MoW2S3Se3 [Cm] by PET-OMAD-S+D3(BJ) (machine-learned potential) => E_f -0.82 eV/atom
defect chalcopyrite ZnGa2Te4 [I-4] by PBE => E_f -0.38 eV/atom